Ag5La2Cl12 in P-1, no. 2; r²SCAN+rVV10; mean energy of the filled chlorine 3p states measured from the Fermi level -2.84 eV